Compound; Symmetry; System; Theory; Result
AlRuO4; I41md; transition: Néel; r2SCAN linear response; paramagnetic Curie temperature θ_p from linear-response theory -524 K
Cs2NiF5; P4/mmm; transition: Néel; r2SCAN linear response; "paramagnetic Curie temperature θ_p from linear-response theory -307 K; energy width of the spin-wave dispersion from a linear-response (LR) calculation 208 meV; magnon velocity from linear response 129.5 km/s"
CsMnFeTe3; Imm2; -; r2SCAN linear response; paramagnetic Curie temperature θ_p from linear-response theory -1547 K
BaFe2Se4; I4/m; transition: Néel; r2SCAN linear response; "paramagnetic Curie temperature θ_p from linear-response theory -2184 K; energy width of the spin-wave dispersion from a linear-response (LR) calculation 235 meV; magnon velocity from linear response 103.5 km/s"
Cu2MnSiTe4; I-42m; transition: Néel; r2SCAN linear response; paramagnetic Curie temperature θ_p from linear-response theory -33 K
CrV3AsSe3; P3m1; transition: Néel; r2SCAN linear response; paramagnetic Curie temperature θ_p from linear-response theory -199 K
CaFe2S4; P21/c; transition: Néel; r2SCAN linear response; "paramagnetic Curie temperature θ_p from linear-response theory -1783 K; energy width of the spin-wave dispersion from a linear-response (LR) calculation 218 meV; magnon velocity from linear response 74.1 km/s"
Cr(SeO3)2; P2_1/c; transition: Curie; r2SCAN linear response; "paramagnetic Curie temperature θ_p from linear-response theory 130 K; energy width of the spin-wave dispersion from a linear-response (LR) calculation 64 meV; spin wave stiffness coefficient calculated by the linear-response method 132 meV Å²"
CsCoO2; C2/c; transition: Néel; PBE+U linear response; "paramagnetic Curie temperature θ_p from linear-response theory -1067 K; energy width of the spin-wave dispersion from a linear-response (LR) calculation 165 meV; magnon velocity from linear response 55.4 km/s"